Computed values

RhPt [P4/mmm] was studied in PET-OMAD-S (machine-learned potential), where its Hill-averaged shear modulus GH equals 127.1 GPa, its Young's modulus (Voigt–Reuss–Hill average) equals 331.2 GPa, its highest phonon frequency at q = 0 for the cell used in the calculation equals 223.4 cm-1, its ΔE_mix vs. Fm-3m Pt and Fm-3m Rh equals -29.89 meV atom⁻¹, its VRH Poisson's ratio equals 0.303 and its longitudinal sound velocity vl (polycrystalline) equals 5.079 km/s.

Within PET-OMAD-S (machine-learned potential), HgZnSeTe [R3m] is found to have a Hill-averaged shear modulus GH of 15.99 GPa, a Young's modulus (Voigt–Reuss–Hill average) of 43.11 GPa, an elastic stiffness coefficient c11 of 68.06 GPa, an elastic stiffness coefficient c12 of 32.94 GPa, an elastic stiffness coefficient c13 of 34.43 GPa and an elastic stiffness coefficient c33 of 89.64 GPa.

Within PET-OMAD-S (machine-learned potential), Ti2NbAl5 [P4/mmm] is found to have a Hill-averaged shear modulus GH of 71.07 GPa, a Young's modulus (Voigt–Reuss–Hill average) of 174.7 GPa, an elastic stiffness coefficient c11 of 172.2 GPa, an elastic stiffness coefficient c12 of 88.89 GPa, an elastic stiffness coefficient c13 of 65.46 GPa and an elastic stiffness coefficient c33 of 183.1 GPa.

Within GGA-PBEsol, ordered Ge0.5Si0.5C [R3m] (-3.6% biaxial strain parallel to (11-20)) is found to have a Hill-averaged shear modulus GH of 152.4 GPa, a Young's modulus (Voigt–Reuss–Hill average) of 375.6 GPa, a total energy per atom referenced to zero strain of 47.81 meV atom⁻¹, an average in-plane stress (tensile positive) of -19.29 GPa, a VRH Poisson's ratio of 0.232 and a longitudinal sound velocity vl (polycrystalline) of 9.571 km/s.